Calculated properties

Compound; System; Method; Remark; Result
OH-terminated amorphous SiO2 (4.1 OH nm⁻²); reaction O-H* + SiHCl3 → O-SiCl3* + H2, in-plane cell area 1.45 nm²; r2SCAN+rVV10; "this method missed its lab check on barriers; one patch of a glass that a learned potential made; the slab has a lower form"; "activation energy Ea referenced to the adsorbed state 1.21 eV; TS energy relative to separated reactants 0.58 eV"
gas-phase dissociative ionization e⁻ + tBuCOOH → CH3C(CH2)(CH3)C(O)OH + H⁺ + 2 e⁻; parent molecule: pivalic acid; ωB97M-V//ωB97X-D3(BJ); -; thermochemical onset at 0 K 17.80 eV
the aqueous oxidation of the Si-Sb bond of SiH2(OH)-SbH2 (a cluster model of antimony-doped silicon) by H2O2; 3 further explicit waters, etchant at 1 mol/L, multistep oxidation; ωB97M-V/C-PCM//B3LYP-D4; "this method missed its lab check; the change with temperature is unreliable"; per-bond log10 TST rate (rate in s⁻¹) for 1 M etchant at T = 80 °C -1.8
near-interface Si dangling bond with three Si back-bonds at HfSiO4/Si(001); depth 0.7 Å in the Si, upper (001) face against HfSiO4, interface 1; HSE; "one site in one model; this method failed its lab check"; "Et − Ev (+1/0), Si 0.11 eV; EC − Et (+1/0, Si) 1.01 eV; (+1/0) charge transition level above the a-HfSiO4 VBM 2.88 eV; thermodynamic transition level (+1/0), energy below the conduction band minimum of amorphous HfSiO4 3.02 eV; Et − Ev (0/-1), Si 0.93 eV; EC − Et (0/-1, Si) 0.20 eV"
isolated system of one neutral oxygen atom and one neutral iridium atom; state: lowest found, energy reference: free atoms; scalar-relativistic CCSD(T); "not checked against measurements; lacks spin-orbit coupling, which matters here"; "energy relative to the separated atoms at R = 0.8 Å 151.0 eV; energy relative to the separated atoms at R = 0.9 Å 84.84 eV; energy relative to the separated atoms at R = 1 Å 47.06 eV; energy relative to the separated atoms at R = 1.1 Å 24.61 eV; energy relative to the separated atoms at R = 1.2 Å 11.07 eV; energy relative to the separated atoms at R = 1.3 Å 3.079 eV"
amorphous In-Ga-O with In:Ga = 1:5; "O atom (neighbours Ga at 1.84 Å (which has 3 O), Ga at 1.88 Å (4 O), In at 2.20 Å (5 O); 2.05 Å from the defect) at an O vacancy (charge +1; the missing O was bonded to 1 In and 2 Ga; nearest metals Ga at 1.5 Å, Ga at 2.0 Å, In at 2.5 Å, Ga at 3.3 Å and Ga at 3.6 Å)"; LAK on r2SCAN geometries; "not checked against measurements; a learned potential made the glass; this form is never the stable one in HSE06"; "¹⁷O isotropic hyperfine coupling constant -62.7 MHz; principal ¹⁷O hyperfine coupling constant of smallest magnitude -47.6 MHz; ¹⁷O hyperfine principal value (intermediate in magnitude) -48.5 MHz; largest-magnitude principal component of the oxygen-17 hyperfine interaction -92.1 MHz"
OH-terminated amorphous HfO2 (6.7 OH nm⁻²); full inhibitor layer of methoxytrimethylsilane (bound by SiMe3(OMe) + H* → SiC3H9* + CH4O), surface cell area 1.19 nm², 2.5 molecules nm⁻²; rev-vdW-DF2//r2SCAN+rVV10; "r2SCAN+rVV10 missed its lab check on layers' densities and losses; one patch of a glass that a learned potential made"; "total reaction energy of the layer divided by its number of molecules -0.30 eV; ΔE_rxn for re-adsorbing the most weakly bound molecule -0.13 eV"
the aqueous cleavage of the Ge-Si bond of GeH3-SiH3 (a cluster model of SiGe) by water; 3 further explicit waters, in pure water, direct path with no adduct; ωB97M-V/SMD//B3LYP-D4; "this method missed its lab check; ωB97M-V's barriers for Ge and SiGe are far above those from measured etch rates"; "Gibbs energy of activation at 25 °C taken as the largest increase from the reactants or any preceding minimum 195.6 kJ mol⁻¹; lg(k/s⁻¹) per bond from Eyring theory in pure H2O at 25 °C -21.5"